Computed values

cubic ordered Cs0.5Rb0.5TlCl3 [F-43m]
functional: WC
remark: doubtful: it includes the strain energy of another functional's geometry
energy relative to the composition-weighted average of CsTlCl3 and RbTlCl3 in their Fm-3m forms: 0.023 meV atom⁻¹